Co (Fm-3m) (tensile axis ∥ [110], all other σij = 0) was studied in PBEsol (remark: not checked against measurements; approximate; only a few wavevectors were tested), where its σ_true at first loss of stability (by phonon softening) equals 11.9 GPa and its engineering strain at which the crystal first becomes unstable in tension equals 5.5 %.